We ran r²SCAN+rVV10 on one Cr atom on a free-standing pristine PtS2 monolayer with the octahedral 1T structure (as adsorbed) (remark: this method missed its lab check) and found that its distance from the sheet's mid-plane is 2.57 Å.
When a lone Ru atom on free-standing defective graphene with a two-atom vacancy (transition state for permeation through the layer) is calculated with r²SCAN+rVV10, the distance from the sheet's mid-plane is 0.00 Å, the Bader charge of Ru is 0.81 e, the Hirshfeld moment of Ru is 0.00 μB, the net spin moment is 0 μB, the shortest Ru-C distance is 1.85 Å and the deformation energy of the sheet is 2.64 eV.
When one Mn atom on a free-standing pristine TiS2 monolayer with the octahedral 1T structure (transition state for permeation through the layer) is calculated with r²SCAN+rVV10, the distance from the sheet's mid-plane is 0.00 Å, the Bader charge of Mn is 0.87 e, the Hirshfeld moment of Mn is 3.43 μB, the net spin moment is 3 μB, the shortest Mn-S distance is 2.28 Å and the shortest Mn-Ti distance is 2.45 Å.
We ran r²SCAN+rVV10 on one Bi atom on a free-standing pristine SnS2 monolayer with the octahedral 1T structure (as adsorbed) (remark: this method missed its lab check) and found that its distance from the sheet's mid-plane is 2.61 Å.
When one F atom on defective freestanding ML h-BN (single V_B) (where the atom lands) is calculated with r²SCAN+rVV10, the distance from the sheet's mid-plane is 1.29 Å, the Bader charge of F is -0.37 e, the magnetic moment in the PAW sphere of F is 0.00 μB, the shortest distance from the guest F to the sheet's N is 1.42 Å, the largest displacement of an atom of the sheet is 0.78 Å and the net spin moment is 0.00 μB.
When one Pt atom on a free-standing 1H-WSe2 monolayer with a top-bottom Se vacancy pair at the closest possible separation (as adsorbed) is calculated with r²SCAN+rVV10 (remark: this method missed its lab check), the distance from the sheet's mid-plane is 2.00 Å.
We ran r²SCAN+rVV10 on one In atom on a free-standing 1H-MoTe2 monolayer with a top-bottom Te vacancy pair at the closest possible separation (at its energetically most favourable site) and found that its distance from the sheet's mid-plane is 0.00 Å, its Bader charge of In is 0.30 e, its Hirshfeld moment of In is 0.01 μB, its net spin moment is 1 μB and its shortest In-Mo distance is 2.69 Å.
We ran rev-vdW-DF2 on one Zr atom on free-standing pristine monolayer 1H-TaS2 (at the transition state for passing through) and found that its distance from the sheet's mid-plane is 0.58 Å, its Bader charge of Zr is 1.64 e, its Hirshfeld moment of Zr is 0.00 μB, its net spin moment is 0 μB, its shortest Zr-S distance is 2.37 Å and its shortest Zr-Ta distance is 2.85 Å.
We ran r²SCAN+rVV10 on a single Ir atom on unsupported pristine single-layer graphene at 2% equibiaxial tensile strain (as adsorbed) (remark: this method missed its lab check) and found that its distance from the sheet's mid-plane is 2.00 Å.
We ran r²SCAN+rVV10 on single Sn atom on defective monolayer h-BN (free-standing, single B vacancy) (as adsorbed) (remark: this method missed its lab check) and found that its distance from the sheet's mid-plane is 1.41 Å.
When one Hf atom on free-standing graphene with a divacancy rebuilt as three pentagons and three heptagons (where it lands) is calculated with r²SCAN+rVV10 (remark: this method missed its lab check), the distance from the sheet's mid-plane is 1.56 Å.
We ran r²SCAN+rVV10 on atomic argon (one atom) on free-standing pristine ML 1H-MoS2 (physisorbed) and found that its distance from the sheet's mid-plane is 4.85 Å, its Bader charge of Ar is -0.01 e, its shortest distance from the guest Ar to the sheet's S is 3.74 Å, its largest displacement of an atom of the sheet is 0.00 Å and its net spin moment is 0.00 μB.